Relaxed structures from a DFT study of interstitial H at the threading screw (c-type) dislocation in ZnO (P63mc)

They can include metastable forms and reference structures, such as a clean host or a free molecule. Learned potentials proposed many of the starting structures, and made any amorphous part.

The defect in the dipole's cell (HO336Zn336), relaxed in r2SCAN:
673
Lattice="17.7143 -19.567 2.6031 20.9673 19.567 -2.603 0 0 10.4225" pbc="T T T"
O 27.647 12.127 -1.494
O 18.041 12.109 -1.383
O 16.442 14.883 -1.355
O 21.23 12.128 -1.258
O 24.441 12.137 -1.298
Zn 14.751 10.236 -1.051
O 19.614 14.957 -1.136
O 22.834 14.954 -1.093
Zn 16.391 7.478 -0.852
Zn 27.694 10.247 -0.921
Zn 26.067 7.455 -0.794
Zn 17.999 10.237 -0.784
Zn 16.372 12.987 -0.834
O 21.215 17.761 -0.816
Zn 19.606 7.438 -0.671
Zn 22.843 7.445 -0.651
Zn 21.223 10.245 -0.675
Zn 24.456 10.254 -0.721
Zn 26.086 13.045 -0.706
Zn 24.465 4.645 -0.559
Zn 17.986 4.651 -0.583
Zn 19.604 13.048 -0.631
Zn 22.841 13.046 -0.59
Zn 21.223 4.654 -0.489
Zn 17.964 15.828 -0.507
Zn 21.217 15.833 -0.385
Zn 19.618 1.878 -0.242
Zn 22.849 1.874 -0.234
O 35.643 1.881 -0.248
O 5.13 4.649 -0.105
Zn 1.877 0.896 0.108
Zn 5.114 0.886 0.102
O 8.304 4.77 0.091
Zn 14.593 -0.888 0.18
Zn 8.313 0.843 0.193
Zn 37.318 0.893 0.16
O 32.395 1.925 0.213
O 9.768 2.124 0.176
O 34.102 4.704 0.221
O 29.106 -2.114 0.325
Zn 27.6 -0.876 0.266
Zn 34.087 0.832 0.344
O 9.992 7.455 0.426
Zn 16.345 -3.661 0.516
Zn 6.73 3.66 0.506
Zn 26.041 -3.683 0.57
O 11.647 4.643 0.607
O 11.595 10.257 0.579
O 30.975 -4.654 0.735
O 30.815 4.645 0.691
Zn 11.539 1.539 0.755
O 13.213 7.464 0.793
Zn 13.128 -3.585 0.855
Zn 9.828 3.918 0.931
Zn 8.282 6.574 0.863
O 29.236 7.454 0.899
O 14.808 10.272 0.93
Zn 27.602 -6.579 0.962
Zn 29.153 -3.934 1.032
Zn 30.82 -1.473 0.987
Zn 32.576 3.803 0.993
O 8.277 -4.612 1.088
O 29.144 1.865 1.052
O 13.445 1.991 1.08
O 14.833 4.694 1.138
O 27.575 4.673 1.141
O 16.424 7.468 1.127
O 27.627 10.248 1.058
O 16.402 13.095 1.141
Zn 11.564 -6.493 1.24
O 9.955 -1.713 1.202
Zn 11.539 6.521 1.224
O 26.006 7.46 1.183
O 18.018 10.277 1.193
O 32.711 -1.964 1.259
Zn 30.91 6.52 1.337
O 19.609 7.437 1.307
O 22.818 7.444 1.328
O 21.215 10.27 1.303
O 24.417 10.28 1.257
O 19.612 13.101 1.347
O 26.032 13.093 1.276
Zn 9.948 -9.317 1.375
Zn 30.861 -6.532 1.358
O 5.095 -4.613 1.405
Zn 30.971 1.472 1.382
O 17.992 4.608 1.396
O 24.424 4.616 1.422
Zn 13.136 9.334 1.397
O 22.817 13.092 1.388
Zn 9.97 -3.689 1.506
O 21.209 4.615 1.491
Zn 29.299 9.323 1.53
O 17.985 15.916 1.47
Zn 8.347 -6.509 1.61
O 6.708 -1.812 1.581
O 26.074 1.796 1.624
Zn 29.249 3.793 1.575
Zn 14.732 12.132 1.57
O 21.204 15.897 1.592
O 3.491 -1.81 1.748
O 16.356 1.766 1.66
O 19.595 1.802 1.741
O 22.84 1.804 1.748
Zn 13.148 3.823 1.657
Zn 14.753 6.583 1.658
Zn 27.67 6.558 1.702
Zn 16.364 9.345 1.713
Zn 27.66 12.086 1.746
Zn 32.469 -3.835 1.783
O 35.687 -1.783 1.754
Zn 26.05 9.327 1.797
Zn 17.971 6.515 1.903
Zn 24.445 6.519 1.939
Zn 19.593 9.318 1.894
Zn 22.827 9.322 1.924
Zn 17.973 12.132 1.851
Zn 24.443 12.129 1.935
Zn 16.318 14.933 1.853
Zn 6.755 -3.742 2.005
Zn 16.334 3.719 1.993
Zn 26.068 3.729 2.027
Zn 21.21 6.52 2.003
Zn 21.205 12.122 1.973
O 17.924 -0.995 2.079
O 21.197 -0.982 2.069
O 24.453 -0.989 2.102
O 1.876 0.977 2.091
O 5.135 0.981 2.09
O 37.3 0.986 2.143
Zn 19.569 14.923 2.099
Zn 22.821 14.914 2.138
Zn 3.502 -3.736 2.178
O 14.56 -1.052 2.214
O 8.359 1.011 2.195
Zn 19.582 3.729 2.172
Zn 22.828 3.729 2.181
O 27.668 -1.006 2.26
Zn 8.261 -0.927 2.277
Zn 11.06 -0.642 2.259
Zn 27.708 0.945 2.269
Zn 14.636 0.955 2.282
O 34.017 0.993 2.331
O 19.595 -14.915 2.445
O 19.577 -3.754 2.361
O 22.831 -3.754 2.387
Zn 5.121 -0.961 2.446
Zn 33.982 -1.013 2.448
Zn 17.964 0.944 2.449
Zn 21.179 17.695 2.405
O 16.342 -14.91 2.547
O 16.322 -3.755 2.494
Zn 1.879 -0.954 2.502
Zn 37.308 -0.956 2.519
Zn 21.215 0.948 2.479
Zn 24.47 0.952 2.456
O 6.755 3.752 2.496
O 17.975 -12.127 2.635
O 21.215 -12.121 2.605
O 19.593 -9.325 2.639
O 17.969 -6.527 2.606
O 21.206 -6.529 2.555
O 26.082 -3.755 2.559
O 24.427 -12.083 2.727
O 22.822 -9.31 2.676
O 24.455 -6.536 2.663
O 11.549 1.119 2.701
O 14.744 -12.094 2.818
O 16.362 -9.33 2.753
O 14.726 -6.571 2.812
O 13.077 -3.798 2.843
Zn 16.292 -1.807 2.846
Zn 19.565 -1.83 2.792
Zn 22.815 -1.829 2.815
Zn 3.506 1.824 2.814
O 8.35 6.564 2.839
O 26.073 -9.336 2.87
O 27.677 -6.559 2.939
Zn 6.723 1.821 2.918
O 9.953 3.846 2.882
Zn 17.99 -15.885 3.027
Zn 21.215 -15.893 3
O 13.105 -9.317 3.016
O 29.281 -3.841 2.983
Zn 26.025 -1.818 2.956
O 30.897 -1.159 3.004
Zn 35.712 1.805 2.964
O 32.493 3.81 2.968
O 9.99 9.316 3.028
O 11.482 -12.115 3.132
Zn 17.974 -4.619 3.117
Zn 21.197 -4.625 3.061
Zn 5.108 4.63 3.117
Zn 14.779 -15.896 3.208
Zn 19.605 -13.085 3.188
Zn 22.815 -13.088 3.235
Zn 19.597 -7.442 3.227
O 11.489 -6.507 3.22
Zn 24.421 -4.629 3.156
H 30.816 -0.149 3.204
Zn 9.822 1.916 3.224
O 11.602 6.493 3.206
Zn 16.385 -13.078 3.294
Zn 18 -10.271 3.303
Zn 21.206 -10.264 3.268
Zn 16.397 -7.451 3.348
Zn 22.806 -7.43 3.261
O 30.921 -6.494 3.34
Zn 14.775 -4.671 3.313
Zn 29.087 -1.92 3.319
O 30.807 1.281 3.281
O 30.853 6.505 3.318
Zn 24.401 -10.236 3.393
O 9.883 -9.311 3.355
Zn 13.193 -1.935 3.405
Zn 8.257 4.679 3.397
Zn 34.192 4.687 3.442
O 13.205 9.291 3.376
Zn 14.782 -10.237 3.488
Zn 26.006 -7.461 3.456
Zn 27.577 -4.674 3.485
O 9.762 -3.838 3.476
Zn 32.65 1.913 3.451
O 29.245 9.308 3.511
O 14.813 12.113 3.547
Zn 13.181 -13.019 3.552
Zn 13.167 -7.445 3.643
O 8.247 -6.547 3.591
O 13.145 3.584 3.625
O 29.183 3.77 3.556
O 14.789 6.457 3.632
Zn 9.927 7.445 3.644
Zn 27.64 -10.244 3.653
O 27.619 6.525 3.68
O 16.408 9.287 3.689
O 27.628 12.107 3.724
Zn 11.555 -10.253 3.792
Zn 29.24 -7.437 3.774
Zn 11.542 -4.619 3.813
O 32.481 -3.628 3.754
O 26.022 9.316 3.774
Zn 11.538 10.256 3.814
O 18.017 12.119 3.828
O 16.416 14.956 3.827
Zn 11.478 4.638 3.861
Zn 30.927 4.628 3.902
O 18.001 6.463 3.881
O 24.423 6.473 3.919
O 19.617 9.292 3.871
O 22.826 9.303 3.903
O 24.435 12.142 3.914
Zn 9.948 -7.451 4.007
Zn 30.788 -4.641 3.991
O 6.672 -3.648 3.995
O 11.342 -1.384 3.968
O 16.375 3.643 3.97
O 26.028 3.645 4.011
O 21.216 6.478 3.98
Zn 13.123 7.438 4.041
O 21.222 12.127 3.953
O 19.594 3.672 4.149
Zn 29.304 7.442 4.124
O 19.606 14.952 4.081
O 22.834 14.956 4.119
O 3.456 -3.673 4.158
O 22.815 3.67 4.159
Zn 14.748 10.243 4.16
Zn 9.551 -2.144 4.348
O 8.171 -0.794 4.258
O 14.623 0.837 4.282
O 27.64 0.803 4.27
Zn 12.786 1.724 4.341
Zn 29.215 1.942 4.255
Zn 14.692 4.608 4.331
Zn 27.683 10.228 4.299
Zn 16.356 13.049 4.347
Zn 8.268 -4.762 4.371
O 5.049 -0.879 4.426
O 33.931 -0.869 4.438
O 17.947 0.888 4.426
O 24.444 0.878 4.437
Zn 27.647 4.698 4.385
Zn 16.35 7.431 4.355
Zn 26.048 7.463 4.422
Zn 17.976 10.238 4.418
O 21.215 17.761 4.387
O 1.833 -0.89 4.481
O 37.26 -0.886 4.497
O 21.205 0.892 4.458
Zn 19.584 7.436 4.536
Zn 21.211 10.243 4.535
Zn 24.444 10.26 4.491
Zn 26.079 13.053 4.507
Zn 5.096 -4.652 4.632
Zn 32.133 -1.825 4.555
Zn 17.942 4.636 4.63
Zn 22.829 7.445 4.56
Zn 19.592 13.04 4.577
Zn 22.833 13.048 4.622
Zn 24.449 4.644 4.654
Zn 21.202 4.651 4.72
Zn 17.958 15.823 4.708
O 16.355 -1.876 4.834
O 19.602 -1.874 4.774
O 22.867 -1.875 4.797
O 3.512 1.871 4.796
Zn 16.252 1.852 4.79
Zn 21.215 15.833 4.819
Zn 6.669 -1.873 4.904
O 26.155 -1.865 4.944
Zn 35.591 -1.867 4.905
O 6.812 1.859 4.903
Zn 26.099 1.853 4.866
O 17.975 -15.815 5.007
O 21.222 -15.82 4.981
O 21.226 -4.648 5.042
Zn 3.458 -1.879 4.986
Zn 19.567 1.872 4.959
Zn 22.833 1.87 4.972
O 35.633 1.864 4.955
O 17.969 -4.646 5.096
O 24.493 -4.648 5.139
O 5.154 4.64 5.1
O 14.732 -15.822 5.187
O 19.603 -13.037 5.167
O 22.839 -13.031 5.216
O 21.221 -10.236 5.247
O 19.6 -7.441 5.206
O 22.847 -7.431 5.24
O 10.14 1.878 5.155
O 16.355 -13.034 5.274
O 17.989 -10.255 5.281
O 16.383 -7.479 5.325
O 14.79 -4.769 5.292
O 29.465 -1.903 5.251
Zn 17.984 -0.89 5.301
Zn 21.228 -0.898 5.297
Zn 24.483 -0.889 5.339
Zn 1.882 0.9 5.32
Zn 5.146 0.89 5.319
Zn 17.979 -17.738 5.443
O 24.454 -10.225 5.369
O 26.09 -7.452 5.432
O 13.325 -2.121 5.379
Zn 27.821 -0.905 5.44
Zn 14.784 -0.846 5.398
Zn 8.489 0.882 5.4
Zn 37.309 0.888 5.374
O 32.497 2.037 5.427
O 8.409 4.648 5.366
O 34.126 4.739 5.422
O 13.128 -12.996 5.527
O 14.737 -10.224 5.467
O 27.747 -4.658 5.457
Zn 34.07 0.821 5.525
O 13.1 -7.452 5.626
Zn 19.604 -3.674 5.595
Zn 22.841 -3.68 5.615
O 10.005 7.443 5.624
Zn 19.609 -14.939 5.679
Zn 16.368 -3.661 5.707
Zn 6.746 3.658 5.737
Zn 16.393 -14.937 5.78
Zn 21.212 -12.116 5.837
O 11.496 -10.253 5.773
O 29.336 -7.458 5.754
Zn 17.999 -6.475 5.834
Zn 21.214 -6.476 5.79
O 11.444 -4.64 5.81
Zn 26.074 -3.665 5.791
O 11.634 4.64 5.833
O 11.598 10.246 5.793
Zn 18.005 -12.131 5.87
Zn 19.607 -9.297 5.872
Zn 22.814 -9.284 5.914
Zn 24.442 -6.475 5.899
O 30.817 4.639 5.905
Zn 14.803 -12.098 6.049
Zn 24.402 -12.097 5.974
Zn 16.41 -9.324 5.991
O 9.876 -7.459 5.99
O 30.959 -4.639 5.966
Zn 11.551 -1.537 5.959
O 13.201 7.439 6.017
Zn 26.039 -9.307 6.103
Zn 14.813 -6.571 6.064
Zn 13.264 -3.917 6.131
Zn 9.959 3.582 6.074
Zn 8.334 6.491 6.057
O 29.235 7.468 6.107
O 14.808 10.249 6.138
Zn 13.166 -9.318 6.246
Zn 27.659 -6.496 6.159
Zn 29.276 -3.584 6.2
Zn 32.614 3.876 6.241
O 8.254 -4.691 6.346
O 9.643 -1.991 6.291
Zn 30.901 1.653 6.303
O 29.049 1.957 6.265
O 14.811 4.61 6.303
O 16.408 7.436 6.331
O 27.644 10.286 6.278
O 16.443 13.02 6.325
Zn 11.563 -12.124 6.365
Zn 11.551 -6.518 6.423
O 13.138 1.712 6.41
O 27.563 4.703 6.366
O 26.006 7.482 6.399
O 18.025 10.238 6.395
Zn 11.523 6.492 6.461
Zn 30.908 6.529 6.536
O 19.614 7.427 6.515
O 22.823 7.443 6.54
O 21.224 10.264 6.514
O 24.424 10.289 6.469
O 26.052 13.107 6.486
Zn 9.951 -9.329 6.585
Zn 30.85 -6.499 6.587
O 5.091 -4.604 6.612
O 32.437 -1.699 6.6
O 17.992 4.611 6.613
O 24.43 4.613 6.634
Zn 13.138 9.313 6.605
O 19.627 13.084 6.557
O 22.833 13.092 6.599
Zn 13.118 3.689 6.721
O 21.216 4.613 6.701
Zn 29.306 9.337 6.742
O 18.027 15.91 6.694
O 16.385 1.808 6.787
Zn 29.231 3.848 6.836
Zn 14.741 6.506 6.831
Zn 14.749 12.11 6.765
O 21.238 15.893 6.798
Zn 8.334 -6.581 6.86
Zn 9.942 -3.822 6.864
Zn 32.438 -3.704 6.876
O 6.733 -1.766 6.877
O 35.702 -1.801 6.901
O 19.604 1.806 6.942
O 26.087 1.767 6.857
Zn 27.667 6.587 6.923
Zn 16.363 9.314 6.913
O 3.492 -1.803 6.967
O 22.849 1.799 6.956
Zn 26.066 9.353 7.009
Zn 17.97 6.518 7.111
Zn 24.452 6.518 7.148
Zn 19.607 9.304 7.104
Zn 22.84 9.322 7.134
Zn 18.008 12.08 7.061
Zn 24.467 12.138 7.145
Zn 16.431 14.807 7.092
Zn 6.753 -3.72 7.205
Zn 16.334 3.738 7.214
Zn 26.071 3.712 7.229
Zn 21.216 6.517 7.212
Zn 21.227 12.115 7.185
O 17.965 -0.986 7.288
O 21.232 -0.983 7.28
O 24.512 -0.999 7.323
O 1.88 0.98 7.302
O 5.159 0.994 7.302
Zn 19.617 14.904 7.306
Zn 22.856 14.913 7.349
O 17.949 -17.693 7.426
Zn 3.501 -3.732 7.395
O 14.74 -1.014 7.398
O 8.523 1.048 7.434
O 37.289 0.984 7.359
Zn 19.587 3.731 7.375
Zn 22.833 3.725 7.391
O 27.883 -1.093 7.49
Zn 8.456 -0.959 7.5
Zn 12.028 0.644 7.467
Zn 14.831 0.924 7.484
Zn 27.726 0.884 7.466
O 34.013 1.028 7.528
O 19.599 -3.751 7.575
O 22.852 -3.76 7.595
Zn 34.15 -0.932 7.621
Zn 17.976 0.956 7.645
Zn 21.257 17.684 7.625
O 19.603 -14.92 7.658
O 16.344 -3.755 7.697
Zn 1.877 -0.951 7.713
Zn 37.316 -0.96 7.721
Zn 5.126 -0.947 7.671
Zn 31.333 -0.621 7.661
Zn 21.22 0.948 7.686
Zn 24.47 0.943 7.674
O 6.766 3.751 7.715
O 16.344 -14.915 7.761
O 17.981 -12.131 7.848
O 21.228 -12.13 7.817
O 17.979 -6.532 7.814
O 21.218 -6.535 7.768
O 26.102 -3.767 7.77
O 24.466 -12.128 7.949
O 19.6 -9.33 7.851
O 22.838 -9.327 7.891
O 24.463 -6.538 7.876
O 11.548 -1.12 7.902
O 14.756 -12.081 8.026
O 16.371 -9.328 7.968
O 14.747 -6.563 8.04
Zn 19.601 -1.826 8.008
Zn 22.856 -1.834 8.019
Zn 3.519 1.828 8.018
O 8.362 6.567 8.032
O 26.08 -9.344 8.079
O 27.699 -6.57 8.134
O 13.142 -3.848 8.084
Zn 16.378 -1.823 8.12
Zn 26.131 -1.822 8.114
Zn 6.795 1.804 8.067
O 10.01 3.794 8.062
Zn 17.993 -15.887 8.239
Zn 21.228 -15.891 8.21
O 13.108 -9.311 8.226
O 29.349 -3.781 8.193
O 30.842 1.16 8.177
Zn 35.711 1.822 8.188
O 32.49 3.802 8.213
O 9.982 9.31 8.239
O 11.486 -12.105 8.348
Zn 17.997 -4.626 8.317
Zn 21.219 -4.629 8.272
Zn 5.117 4.619 8.338
Zn 14.774 -15.904 8.407
Zn 19.612 -13.088 8.402
Zn 19.607 -7.446 8.438
O 11.49 -6.491 8.406
Zn 24.442 -4.629 8.376
Zn 13.274 -1.917 8.423
O 11.598 6.503 8.441
Zn 16.387 -13.08 8.505
Zn 22.828 -13.096 8.45
Zn 18.007 -10.275 8.518
Zn 21.215 -10.27 8.48
Zn 22.82 -7.442 8.47
Zn 8.314 4.668 8.533
O 30.847 6.5 8.518
Zn 24.421 -10.267 8.597
O 9.887 -9.287 8.567
Zn 16.415 -7.456 8.574
O 30.925 -6.51 8.568
Zn 14.84 -4.676 8.598
Zn 27.64 -4.671 8.621
Zn 9.894 1.931 8.622
O 13.205 9.304 8.585
Zn 14.786 -10.228 8.704
Zn 26.025 -7.462 8.652
Zn 32.607 1.903 8.651
O 13.321 3.834 8.69
Zn 34.199 4.686 8.668
O 29.249 9.307 8.72
O 14.824 12.102 8.747
Zn 13.195 -12.994 8.768
Zn 13.168 -7.436 8.844
O 8.301 -6.455 8.834
O 32.639 -3.812 8.841
O 9.948 -3.582 8.832
Zn 29.244 -1.931 8.769
O 29.226 3.671 8.809
O 14.838 6.544 8.811
Zn 27.643 -10.262 8.861
O 27.638 6.497 8.899
Zn 9.921 7.441 8.865
O 16.427 9.318 8.893
Zn 11.555 -10.24 9.007
Zn 29.245 -7.448 8.992
Zn 11.543 4.617 9.032
O 26.036 9.313 8.986
Zn 11.532 10.244 9.022
Zn 11.615 -4.635 9.064
Zn 30.924 4.638 9.126
O 18.019 6.474 9.093
O 24.436 6.473 9.127
O 19.632 9.29 9.084
O 22.835 9.302 9.113
Zn 9.968 -7.433 9.239
Zn 30.87 -4.635 9.165
O 6.715 -3.644 9.183
O 11.742 1.372 9.182
O 16.409 3.646 9.204
O 26.038 3.641 9.211
O 21.23 6.479 9.19
Zn 13.137 7.447 9.232
Zn 29.309 7.445 9.342
O 3.493 -3.674 9.373
O 31.07 -1.296 9.394
O 19.621 3.672 9.355
O 22.831 3.67 9.369
Zn 8.401 -4.605 9.537
O 8.476 -0.84 9.499
O 14.909 0.79 9.464
O 27.661 0.773 9.477
Zn 29.337 1.809 9.462
Zn 6.738 -7.425 9.555
Zn 10.32 -1.723 9.554
O 5.15 -0.89 9.648
O 34.237 -0.802 9.601
O 18.028 0.875 9.624
Zn 13.531 2.139 9.558
Zn 27.679 4.657 9.586
Zn 14.815 4.758 9.586
Zn 32.827 -2.131 9.742
O 1.898 -0.894 9.692
O 37.363 -0.879 9.7
O 21.232 0.886 9.666
O 24.454 0.876 9.653
Zn 5.149 -4.636 9.845
Zn 6.848 -1.854 10.007
O 19.562 -1.876 9.989
O 22.819 -1.887 10
O 3.497 1.874 10
O 16.268 -1.864 10.104
O 26.056 -1.906 10.1
O 6.741 1.874 10.056
Zn 16.413 1.869 10.109
Zn 26.115 1.857 10.056
O 17.974 -15.815 10.218
O 21.225 -15.815 10.189
Zn 3.536 -1.876 10.188
Zn 35.767 -1.894 10.203
O 21.199 -4.652 10.252
O 17.935 -4.643 10.3
O 14.729 -15.813 10.389
O 19.595 -13.034 10.379
O 22.833 -13.043 10.428
O 19.578 -7.439 10.417
O 22.824 -7.442 10.448
O 24.453 -4.664 10.357
O 12.938 -1.883 10.354
O 16.351 -13.029 10.485
O 17.97 -10.24 10.495
O 21.208 -10.241 10.458
O 16.339 -7.438 10.549
Zn 17.936 -0.894 10.517
Zn 21.193 -0.903 10.508
Zn 24.425 -0.898 10.537
O 24.436 -10.244 10.573
O 26.047 -7.496 10.631
O 27.635 -4.776 10.601
O 14.678 -4.65 10.568
Zn 17.978 -17.739 10.651
O 13.125 -13 10.744
O 14.729 -10.219 10.68
O 13.083 -7.444 10.823
Zn 19.579 -3.678 10.804
Zn 22.814 -3.684 10.829
Zn 19.61 -14.938 10.888
Zn 16.393 -14.932 10.988
Zn 21.21 -12.121 11.048
O 11.493 -10.249 10.985
O 29.319 -7.463 10.976
Zn 21.198 -6.48 10.999
O 11.452 -4.642 11.037
Zn 17.999 -12.121 11.079
Zn 19.597 -9.295 11.083
Zn 22.805 -9.294 11.12
Zn 17.982 -6.469 11.051
Zn 24.42 -6.491 11.104
Zn 24.407 -12.118 11.171
Zn 16.391 -9.294 11.201
O 9.886 -7.444 11.215
Zn 14.799 -12.093 11.263
Zn 26.017 -9.34 11.313
Zn 14.756 -6.49 11.259
Zn 13.161 -9.303 11.458
Zn 11.556 -12.121 11.572
O 17.956 -17.688 12.632
